First-principles data

PbSrRu2O6 (P4mm), on the lattice of PbSrSn2O6
functional: LDA
net moment: 0.31 μB/atom

HfPtSi (F-43m)
functional: PBEsol0
computed band gap: 2.60 eV

SnSi7C8 (P3m1), +1.2% biaxial strain in the (0001) plane
functional: r2SCAN
hole mass (harmonic mean over directions): 0.617 m_e
energy relative to the unstrained cell: 5.409 meV/atom
mean in-plane stress, positive in tension: 6.398 GPa

VWSe4, two-dimensional crystal
functional: r2SCAN
net moment: 0.16 μB/atom

Fe2PtPd3Ni2 (Pmm2), -0.8% biaxial strain in the (001) plane
functional: EAM (force field)
volume: 13.0 Å³/atom

WMoSTe3 (P3m1), -1% uniaxial strain along [11-20]
functional: rev-vdW-DF2
remark: doubtful
mean electron mass: 0.51 m_e

InBP2 (P-4m2), +1% biaxial strain in the (001) plane
functional: PBE
strain normal to the (001) plane: -0.649 %

Lu3ZrN4 (Pm-3m)
functional: PBE
computed band gap: 0.00 eV

Pb6S3Se2Te (P2/m)
functional: PBE0
remark: doubtful: the step to a band edge, which was taken from another method's bands, may not hold here
computed band gap: 1.09 eV

W2S3Se (P-3m1), P-3m1 order with 5% unlike pairs
functional: PBE+D3(BJ)
volume: 18.0 Å³/atom

MoS2, sheet, +2.4% biaxial strain in its plane
functional: MACE-MPA-0 (machine-learned potential)
energy relative to the unstrained cell: 19.54 meV/atom
mean in-plane stress, positive in tension: 4.082 N/m

WMoO6 (Amm2)
functional: PBE
remark: doubtful
static permittivity: 118.4

Al4As3Sb (R3m), +1.2% biaxial strain in the (10-10) plane
functional: GFN1-xTB (tight binding)
volume: 22.9 Å³/atom

zinc-blende KCl
functional: PBE
energy of formation: -1.89 eV/atom
expt.: KCl (sylvite, Fm-3m): formation enthalpy = -435.9 kJ/mol (298 K)

Ta3FeS6 (P6322), spins ferromagnetic
functional: PBE
lattice constant a: 5.738 Å
lattice constant c: 11.68 Å
density: 7.888 g/cm³
mean distance to the nearest neighbour: 2.361 Å
expt.: Ta3FeS6 (ordered 2s-NbS2 superstructure, P6322): a = 5.739, c = 12.289 Å (X-ray powder diffraction)

delta′-LiAl3 (Pm-3m), +6.75% shear strain between [001] and [110]
functional: PBE
mean distance to the nearest neighbour: 2.782 Å
shortest distance from Al to its first shell of neighbours: 2.782 Å
longest distance from Al to its first shell of neighbours: 2.918 Å